{"formula": "AsSbSeTe₂", "case": "2D sheet", "xc": "vdW-DF2", "remark": "doubtful", "ionization potential [eV]": 6.03}
{"formula": "PbI2", "case": "sheet", "xc": "HSE06@PBE", "ionization potential [eV]": 6.88}
{"formula": "ScAlCl₆", "case": "2D sheet", "xc": "r2SCAN meta-GGA", "ionization potential [eV]": 8.42}
{"formula": "Sb₂SeS₂", "case": "2D sheet, +3% biaxial strain in its plane", "xc": "PBEsol+D3(BJ)", "ionization potential [eV]": 5.38}
{"formula": "Ge₃TeSeS₄", "case": "2D sheet", "xc": "DFT-LDA", "remark": "doubtful", "ionization potential [eV]": 5.73}
{"formula": "Mo₂S₂SeTe", "case": "2D sheet, +1.6% biaxial strain in its plane", "xc": "r2SCAN meta-GGA", "remark": "doubtful", "ionization potential [eV]": 5.82}